First-principles data

- Ca₃PdAg₂ (space group No. 123), Pt replacing Pd (Pt(Pd)), substituted fraction x = 1/4: PBEsol substitution energy -0.46 eV
- LiPrO₂ (space group No. 14), (010)-oriented surface, 6.0 Å thick film: PBEsol mean distance to the nearest neighbour 1.958 Å, distance between the film's outermost nuclei 4.847 Å, shortest distance between two atoms 1.825 Å